DFT results

r²SCAN ΔSCF on HSE06 geometries run on nitrided SiO2 on the 4H-SiC{0001} faces, Si atom (bonded to 2 O at 1.61 to 1.82 Å and 2 N at 1.71 to 1.73 Å; 2.4 Å from the defect's centre; 1.6 Å into the amorphous SiO2 from the interface at the Si face (0001) of 4H-SiC) at an O vacancy (charge +2; 3.0 Å into the amorphous SiO2 from the interface at the Si face (0001) of 4H-SiC) in a stack (remark: atoms' shifts narrowly missed their lab check; one small model of the interface; the frozen core made Si's shifts 12% too large in test molecules; includes this model's interface dipole) finished: Si 2p XPS chemical shift from the mean binding energy in the defect-free 4H-SiC interior = 3.79 eV
r²SCAN ΔSCF run on c-silicon, silicon self-interstitial complexed with a substitutional indium dopant, charge +1, atom: Si with 1 In at 2.49 Å and 9 Si at 2.59 to 3.00 Å, part of the defect (remark: such values missed their lab check; one k-point can split like atoms by about 0.3 eV; the frozen core may make Si's shifts 10 to 20% too large) finished: EB(Si 2p) − EB(Si 2p, perfect crystal) = 1.07 eV, initial-state contribution to the Si 2p core-level shift relative to the perfect crystal = 1.22 eV, final-state relaxation contribution to the Si 2p BE shift from the perfect-lattice value = -0.15 eV
HSE06 ΔSCF run on SiO2 on Si(110), Si atom (bonded to 1 H at 1.60 Å, 1 O at 1.63 Å and 2 Si at 2.33 to 2.34 Å; bonded to the added H; 0.4 Å into the Si from the interface) at interstitial H (charge +1; 1.4 Å into the Si from the interface) in a stack (remark: atoms' shifts narrowly missed their lab check; one small model of the interface; the frozen core made Si's shifts 12% too large in test molecules) finished: Si 2p CLS vs. the same atom with the defect absent = 1.03 eV